Calculated properties

At the GGA-PBEsol level, Al4PAs3 in Pmm2 (+1% biaxial strain in the (001) plane) shows a largest As–ligand distance in the first coordination shell of 2.474 Å and a strain perpendicular to the (001) plane of -1.037 %.
According to GGA-PBEsol, In3Ga2As2Sb3 in Cm (-1.5% uniaxial strain along [100]) has a largest As–ligand distance in the first coordination shell of 2.635 Å and an average strain perpendicular to the loading direction of 0.366 %.
According to GGA-PBE, CrAs in Pnma (-1.6% biaxial strain in the (100) plane) has a largest As–ligand distance in the first coordination shell of 2.560 Å.
According to GGA-PBE, AlInAsSb in Pmm2, No. 25 (biaxially strained by -1.5% in the (100) plane) has a largest As–ligand distance in the first coordination shell of 2.659 Å and a strain perpendicular to the (100) plane of 1.049 %.
At the GGA-PBE level, Cu3AsP2Cl2 in Fmm2 (at 1.5 GPa) shows a largest As–ligand distance in the first coordination shell of 2.291 Å and a dilatation ΔV/V of -3.032 %.
At the GGA-PBEsol level, In<sub>3</sub>N<sub>2</sub>As in Imm2, No. 44 (biaxially strained by +1% in the (001) plane) shows a largest As–ligand distance in the first coordination shell of 2.620 Å and a strain perpendicular to the (001) plane of -1.333 %.
According to r²SCAN, Ga<sub>3</sub>InAs<sub>4</sub> in Amm2, No. 38 (biaxially strained by +3% in the (001) plane) has a largest As–ligand distance in the first coordination shell of 2.624 Å and a strain perpendicular to the (001) plane of -2.822 %.
According to r²SCAN, In<sub>6</sub>PAs<sub>5</sub> in Cm, No. 8 (biaxially strained by -1.5% in the (100) plane) has a largest As–ligand distance in the first coordination shell of 2.637 Å and a strain perpendicular to the (100) plane of 1.623 %.
At the GGA-PBE level, GaIn<sub>3</sub>SbAs<sub>3</sub> in Pm, No. 6 (biaxially strained by -2.25% in the (001) plane) shows a largest As–ligand distance in the first coordination shell of 2.756 Å and a strain perpendicular to the (001) plane of 1.623 %.
At the GGA-PBE level, Al<sub>3</sub>Ga<sub>2</sub>P<sub>2</sub>As<sub>3</sub> in Imm2, No. 44 (biaxially strained by -3% in the (100) plane) shows a largest As–ligand distance in the first coordination shell of 2.455 Å and a strain perpendicular to the (100) plane of 1.914 %.
According to GGA-PBE, Al<sub>7</sub>P<sub>3</sub>As<sub>4</sub> in C2, No. 5 (biaxially strained by +2% in the (001) plane) has a largest As–ligand distance in the first coordination shell of 2.508 Å and a strain perpendicular to the (001) plane of -1.491 %.
According to GGA-PBE, mawbyite (H<sub>2</sub>PbFe<sub>2</sub>As<sub>2</sub>O<sub>10</sub>) (biaxially strained by -2% in the (100) plane) has a largest As–ligand distance in the first coordination shell of 1.769 Å and a strain perpendicular to the (100) plane of 1.514 %.
At the GGA-PBE level, Al<sub>2</sub>In<sub>3</sub>As<sub>2</sub>Sb<sub>3</sub> in Imm2, No. 44 (biaxially strained by -2.25% in the (001) plane) shows a largest As–ligand distance in the first coordination shell of 2.683 Å and a strain perpendicular to the (001) plane of 2.315 %.
At the GGA-PBEsol level, In3Al3P2As4 in Cm (-0.8% biaxial strain in the (010) plane) shows a largest As–ligand distance in the first coordination shell of 2.613 Å and a strain perpendicular to the (010) plane of 0.563 %.
According to GGA-PBEsol, GaIn<sub>4</sub>P<sub>4</sub>As in Cm, No. 8 (biaxially strained by -1% in the (001) plane) has a largest As–ligand distance in the first coordination shell of 2.609 Å and a strain perpendicular to the (001) plane of 0.999 %.
At the GGA-PBE level, Cu<sub>3</sub>AsS<sub>4</sub> in Pmn2<sub>1</sub>, No. 31 (biaxially strained by +1.5% in the (001) plane) shows a largest As–ligand distance in the first coordination shell of 2.325 Å and a strain perpendicular to the (001) plane of -0.973 %.
According to GGA-PBEsol, AlIn<sub>5</sub>P<sub>4</sub>As<sub>2</sub> in Cm, No. 8 (biaxially strained by +1% in the (001) plane) has a largest As–ligand distance in the first coordination shell of 2.623 Å and a strain perpendicular to the (001) plane of -0.599 %.
At the GGA-PBEsol level, Cd<sub>2</sub>As<sub>3</sub>I in C2/c, No. 15 (biaxially strained by +3% in the (001) plane) shows a largest As–ligand distance in the first coordination shell of 2.711 Å and a strain perpendicular to the (001) plane of -2.072 %.
According to GGA-PBEsol, GaInAsSb in Pmm2, No. 25 (biaxially strained by +1.5% in the (001) plane) has a largest As–ligand distance in the first coordination shell of 2.652 Å and a strain perpendicular to the (001) plane of -1.629 %.
According to GGA-PBEsol, BaGa2As2 in P21/c (at 4.5 GPa) has a largest As–ligand distance in the first coordination shell of 2.549 Å and a dilatation ΔV/V of -8.818 %.
At the GGA-PBEsol level, Ga<sub>4</sub>PAs<sub>3</sub> in Pm, No. 6 (under 1 GPa pressure) shows a largest As–ligand distance in the first coordination shell of 2.450 Å and a dilatation ΔV/V of -1.321 %.
According to GGA-PBEsol, AlGaNAs in Pmm2, No. 25 ([001] axis strained uniaxially by -2%) has a largest As–ligand distance in the first coordination shell of 2.379 Å and an average strain perpendicular to the loading direction of 0.762 %.
At the GGA-PBEsol level, In2GaPAs2 in Cm (-0.5% uniaxial strain along [001]) shows a largest As–ligand distance in the first coordination shell of 2.646 Å and an average strain perpendicular to the loading direction of 0.134 %.
According to GGA-PBE, Nb<sub>6</sub>AsP<sub>5</sub> in C2, No. 5 ([100] axis strained uniaxially by +1%) has a largest As–ligand distance in the first coordination shell of 2.604 Å and an average strain perpendicular to the loading direction of -0.222 %.